- clean amorphous Al2O3 surface, Cl atom (bonded to Al of the surface) of reacted ZrCl4 (split into Cl3Zr (on Al and O) and Cl (on Al)), coverage 0.90 per nm²: r²SCAN+rVV10 (remark: one small patch, and a learned potential made the glass; other products may be lower) bond length between adsorbate Cl and surface Al 2.22 Å, height along the surface normal, measured from the adsorbate-free slab's topmost heavy atom 0.4 Å